K2AuP (Cmcm, orthorhombic) by r2SCAN+rVV10 => formation energy -0.6 eV/atom
Ti3TlBi5 (P6/mmm, hexagonal) by r2SCAN+rVV10 => formation energy -0.2 eV/atom